Computed values

Compound; Space group; System; Method; Remark; Surface energy [J/m²]
Cu1 Ga1 S1 Te1 (010) surface; Cc; 12.0 Å thick film; HSE06; -; 0.4
Ge1 Sc2 (001) surface; P4/nmm; 14.8 Å thick film; r2SCAN; -; 1.0
As3 B1 Ga4 Sb2 (112̄0) surface; R3m; 6.0 Å thick film; PBEsol; -; 0.7
Cu1 Mg4 Rh1 (100) surface; I422; 12.6 Å thick film; PBEsol; -; 1.4
N5 Nb4 (110) surface; I4/m; 19.3 Å thick film; PBEsol; -; 2.5
Fe2 Pd5 (001) surface; C2/c; 10.5 Å thick film; EAM (force field); -; 1.9
MoAl4; I4/m; (100) surface, 16.4 Å film; SevenNet-0 (machine-learned potential); -; 1.4
B2 Mo1 Ni1 (001) surface; Pnma; 13.4 Å thick film; PBEsol; -; 2.4
Heusler HfPd2Sn; Fm-3m; (110) surface, 6.9 Å film; HISS; doubtful: it includes the strain energy of another functional's geometry; 1.6
ScCuB; Cmcm; (100) surface, 6.8 Å film; r²SCAN+D3(BJ)-ATM; -; 2.6
Hf5 In1 (110) surface; P4/mmm; 8.8 Å thick film; PBEsol; -; 1.7
MnNi5; P-62m; (10-10) surface, 7.4 Å film; r2SCAN; -; 2.5